First-principles data

crystal; symmetry; method; remark; combined area of the spin-up and spin-down Fermi surfaces [Å⁻²]; average Fermi velocity [×10⁵ m/s]; DOS at EF [states/(eV atom)]
WNi4; I4/m; HSE; "not checked against measurements; this method has a lower state, which isn't used"; 25.7; 4.25; 0.488
monoclinic CoGe; C2/m; r2SCAN with spin–orbit coupling; not checked against measurements; 25.3; 4.77; 0.479